Calculated properties

PBE0-D3(BJ)//ωB97X-D3(BJ) gives the gas-phase dissociative ionization e⁻ + Zr(GeH3)(NMe2)3 → Zr(GeH3)(NMe2)2 + NMe2⁺ (rearranged) + 2 e⁻ (remark: not checked against measurements) a thermochemical threshold energy at 0 K of 9.77 eV. CCSD(T)//ωB97X-D3(BJ) predicts that the gas-phase dissociative electron attachment e⁻ + AlCl2(dmp) → AlCl(dmp)⁻ + Cl (dmp: 3-dimethylaminopropyl) (remark: not checked against measurements) has a thermochemical threshold energy at 0 K of 4.65 eV. CCSD(T)//ωB97X-D3(BJ) gives the dipolar dissociation (DD) channel e⁻ + OsOCl4 → Cl⁻ + [OsOCl3]⁺ + e⁻ (gas phase) (remark: not checked against measurements; some of this molecule's thresholds have a large triples correction) a thermochemical threshold energy at 0 K of 8.12 eV. PBE0-D3(BJ)//ωB97X-D3(BJ) predicts that the gas-phase dissociative electron attachment e⁻ + AsMe2(NEtMe) → AsMe2 + NEtMe⁻ (remark: not checked against measurements) has a thermochemical threshold energy at 0 K of 1.78 eV.